Ge (Fd-3m), Ge-site Se impurity at the 30-degree Shockley partial dislocation, Burgers vector 1/6⟨112⟩, line along ⟨110⟩, glide plane (111), core structure: glide set, with its core atoms paired along the line, one defect per 16.1 Å of line | HSE06 on r2SCAN geometries (remark: the same calculation in r2SCAN missed its lab check in Si; an electronic state is unsure) | binding energy to the dislocation (positive = attractive) for a mid-gap Fermi level, charge state 0 at the core and +1 in the bulk: 0.98 eV | defect–dislocation binding energy for q = 0, positive for attraction: 1.23 eV
zincblende GaAs, substitutional Mg impurity at the Ga site next to the H interstitial (Mg_{Ga}–H_{i}), net spin 1 μB at charge -1 and 0 μB at charge -2, in a metastable form at charge -1 | hybrid DFT (HSE06) (remark: one charge is never the lowest (negative U); the pair isn't bound at some charges; depends on the cell's size; such values missed their lab check) | effective mode energy in charge state -1, one-dimensional -1/-2 configuration coordinate: 10 meV | Franck–Condon relaxation energy in charge state -2 after a vertical transition from charge state -1: 0.15 eV | dimensionless Huang–Rhys coupling constant S for the defect relaxing in charge state -2 from its charge -1 geometry: 10 | effective mode energy in charge state -2, one-dimensional -1/-2 configuration coordinate: 14 meV | PL FWHM (0 K, electron capture, initial charge -1): 0.13 eV
single Bi adatom on the Mg(0001) surface | DFT-PBEsol (remark: the same calculation in r2SCAN+rVV10 missed its lab check on barriers) | lowest-barrier direction's hop activation energy: 0.097 eV
monoclinic P21/c ZrO2 co-doped with Si (3.12%) and Sn (3.12%) on the cation sublattice, stress-free, one quasi-random Zr30SiSnO64 cell | hybrid DFT (HSE06) | one third of the trace of the static dielectric tensor at fixed strain: 18.8 | smallest principal component of the clamped static dielectric tensor: 16.0 | intermediate principal value of the clamped static dielectric tensor: 19.2 | largest eigenvalue of the static dielectric tensor at fixed strain: 21.2
β-Ga2O3, substitutional C impurity at the O site next to a substitutional Li impurity at the Ga site (C_{O}–Li_{Ga}), charge +1, spin 1/2, on the Ga site with 6 O at a mean 2.00 Å and the O site with 4 Ga at a mean 2.01 Å, about Cs symmetry, nucleus: O with 1 C at 1.39 Å and 1 Ga at 1.90 Å, 1.39 Å from the atom with the most spin, mean of 2 alike | DD-PBE0 on HSE06 geometries (remark: this charge is never the stable one) | isotropic ¹⁷O hyperfine constant A_iso: -23.5 MHz | ¹⁷O anisotropic hfi parameter (A∥ − a)/2: -16.1 MHz | CQ(¹⁷O): -8.74 MHz | N↑ − N↓ in the atom's Voronoi cell: 0.090 electrons
initially clean buckled-dimer Si(100)-p(2×2) with 13.5 F atoms added per nm², one impact of a neutral 50 eV Ar atom, incident along the normal, aimed at a point 0.1 Å from the highest Si atom, on a line that passes 1.30 Å from F 0.8 Å above the top and 1.50 Å from F 0.6 Å above the top, slab at 0 K, depths below the host's highest atom, negative above it | r2SCAN molecular dynamics (remark: one trajectory, not a mean) | ΔPE at 44.6 fs: 14.29 eV | ΔPE at 66.6 fs: 28.37 eV | ΔPE at 87.7 fs: 25.45 eV | ΔPE at 108.7 fs: 25.03 eV | ΔPE at 151 fs: 21.34 eV | ΔPE at 401.1 fs: 15.85 eV
amorphous oxide with a metal composition of In:Ga:Zn = 3:1:1, O atom (neighbours Ga at 1.89 Å (which has 4 O), Zn at 2.08 Å (4 O), In at 2.15 Å (5 O), In at 2.18 Å (6 O); 2.64 Å from the defect) at an O vacancy holding one H (charge +1; as H on metal; the missing O was bonded to 2 In and 2 Zn; nearest metals Zn at 1.7 Å, Zn at 1.8 Å, In at 2.5 Å, In at 2.7 Å and Zn at 3.6 Å) | LAK on r2SCAN geometries (remark: such values missed their lab check; a learned potential made the glass) | ¹⁷O NMR quadrupolar coupling parameter C_Q: 3.20 MHz | EFG asymmetry parameter η: 0.62
the reaction MoCp2Cl2(g) + 2/3 BH3(g) → Mo(s) + 2 CpH(g) + 2/3 BCl3(g) | CCSD(T) with measured sublimation enthalpies | reaction enthalpy at 298 K: -0.72 eV
short-circuited V(001)/PbZr0.5Ti0.5O3(001)/V(001) capacitor with a tetragonal P4mm film, 16 cation planes thick, ending in (Zr,Ti)O2 below and PbO above, ordered alloy, bcc V strained to fit the film, single domain, polarized toward the top interface | LDA on r2SCAN+rVV10 geometries (remark: the same calculation in HSE06 missed its lab check; the electrode is strained by up to 5.3%; a band edge is near the Fermi level in r2SCAN+rVV10, so carriers may spill into the film) | electron Schottky barrier height with polarization pointing away from the interface: 0.02 eV | electron Schottky barrier height with polarization pointing toward the interface: 0.44 eV | p-type SBH (polarization away from the interface): 2.31 eV | Schottky barrier for holes ΦBp (P toward the contact): 1.90 eV
amorphous Ga-Zn oxide (Ga:Zn = 2:1), O atom (bonded to 3 Ga; 3.24 Å from the defect) at an O vacancy holding one H (charge -1; as H on metal; the missing O was bonded to 2 Ga and 2 Zn; nearest metals Ga at 1.6 Å, Ga at 2.1 Å, Zn at 2.4 Å, Zn at 3.3 Å and Zn at 3.4 Å) | DFT (r2SCAN) (remark: such values missed their lab check; a learned potential made the glass; metals trap two of the electrons; includes a lasting rearrangement of the glass) | ¹⁷O NMR quadrupolar coupling parameter C_Q: 6.27 MHz | EFG asymmetry parameter η: 0.20
zincblende InP (F-43m), substitutional Mg impurity at the In site next to a P-site vacancy (Mg_{In}–V_{P}), charge +1, spin 1/2, about C3v symmetry, nucleus: P with 4 In at 2.52 to 2.59 Å, 2.52 Å from the atom with the most spin, mean of 6 alike | r2SCAN on HSE06 geometries (remark: this charge is never the stable one; the isotropic part lacks core polarization) | isotropic hfcc a(³¹P): 15.2 MHz | dipolar ³¹P hyperfine coupling T (A∥ = A_iso + 2T): 5.83 MHz
ZrSiO4 (I41/amd), Y on Zr's site, charge -1, atom: Si with 4 O at 1.61 to 1.63 Å, 3.0 Å from the defect | r2SCAN ΔSCF (remark: such values missed their lab check; the frozen core may make Si's shifts 10 to 20% too large) | Si 2p core-level binding energy shift from the defect-free crystal: -0.43 eV | initial-state term of ΔEB(Si 2p) (defective minus perfect crystal): -0.44 eV | final-state contribution to the Si 2p core-level shift relative to the perfect crystal: 0.01 eV
dissociation of Ru(CH3C(CH2)CH3)Cl3* into RuCl3* and CH3C(CH2)CH3* on Al/Ru-terminated RuAl(110) | harmonic transition-state theory on optB88-vdW//rev-vdW-DF2 (remark: the same calculation in rev-vdW-DF2 missed its lab check on barriers; the barrier may be far too high, as the path may not begin at the reactant's lowest pose) | log10(k1/s⁻¹), forward step, T = 200 °C: 9.7 | log10(k1/s⁻¹), forward step, T = 300 °C: 10.4 | log10(k1/s⁻¹), forward step, T = 400 °C: 10.9 | log₁₀(k_−1/s⁻¹), reverse step, per site with θ = 1 for each reacting adsorbate, T = 300 °C: 10.9
reaction Ru(CH2CHCHCH2)(PhEt)* → Ru(PhEt)* + CH2CHCHCH2* on Ru(10-15) precovered with 11.8 H per nm², 1.69 nm² cell, PhEt: ethylbenzene | rev-vdW-DF2 | dTS(Ru-C), breaking bond: 3.04 Å | ν_imag of the transition state (magnitude, slab frozen): 74 cm^-1 | q_ads(TS), net Bader charge: -0.33 e | E_ZPE(TS) − E_ZPE(IS): -0.02 eV
gas-phase abstraction Ir(EtCp)(CO)2 + O → Ir(cyclo[C(CHCH3)CHCHCHCH])(CO)2 + OH | PW6B95-D3(BJ)//ωB97X-D3(BJ) (remark: the same calculation in ωB97M-V missed its lab check on activation energies) | enthalpy of activation at 298 K (triplet pathway, from separated reactants): -42.1 kJ mol⁻¹
amorphous SiO2 with a surface OH density of 4.1 nm⁻², band of the symmetric Si-O stretch of OH bonded to Si (one mode per cell) at the reacting site before the step O-H* + (O)2Hf(C5H5)(NMe2)* → (O)3Hf(C5H5)* + HNMe2 (earlier: HfCp(NMe2)3 binds at O-H and loses NMe2 as HNMe2, then the grafted group loses NMe2 as HNMe2 to another O-H), 1.5 nm² cell | rev-vdW-DF2 (remark: one small patch, and a learned potential made the glass) | average bond length for the stretching mode: 1.642 Å